DFT results

* Ir3Al5 [P2/m]: r2SCAN+SOC energy of formation -0.57 eV/atom
* intermetallic CaAgCu [P4/nmm, No. 129]: HSE (remark: doubtful: it includes the strain energy of another functional's geometry) energy of formation -0.10 eV/atom
* gallium aluminum arsenide GaAl$_{2}$As$_{3}$ [C222$_{1}$, No. 20]: r²SCAN energy of formation -0.57 eV/atom
* Ac1 Cs1 Se1 Te1 [R3m, No. 160]: r2SCAN+D3(BJ) (remark: doubtful: it includes the strain energy of another functional's geometry) energy of formation -1.94 eV/atom